Calculated properties

Zr2Mn2Co2SnPb (Pmn21), 2 + 2 superlattice by DFT (PBEsol) (remark: doubtful: the cells may be in different spin or electronic states, so their differences needn't come from the stated change) → formation enthalpy -0.1 eV/atom
tetragonal CdSiAsP (No. 81), 2:2 superlattice by DFT (PBEsol) → directional harmonic mean hole mass ⟨1/mh*⟩⁻¹ 0.198 mₑ